{"formula": "pristine TiN(100) against an amorphous SiO2 surface carrying 4.1 OH groups per nm²", "case": "initial uptake of dimethylbis(methylcyclopentadienyl)hafnium with no inhibitor, precursor supplied at 10 Pa", "xc": "transition-state theory on r2SCAN+rVV10 (no better than guessing on published processes)", "remark": "this method missed its lab check on sticking probabilities; first steps on ideal surfaces, not a film's selectivity; one patch of a glass that a learned potential made; the limits are for a further step that takes 1 s or no time; the slab has a lower form; this approach missed its lab check on selectivity; uptake on TiN(100) may be too high", "lower limit of lg(r_TiN(100)/r_SiO2) at 150 °C": -7.0, "lower limit of lg(r_TiN(100)/r_SiO2) at 250 °C": -5.6, "lower limit of lg(r_TiN(100)/r_SiO2) at 350 °C": -4.7, "upper bound on log10(r_TiN(100)/r_SiO2) at 150 °C": -4.3, "upper bound on log10(r_TiN(100)/r_SiO2) at 250 °C": -3.4, "upper bound on log10(r_TiN(100)/r_SiO2) at 350 °C": -2.8}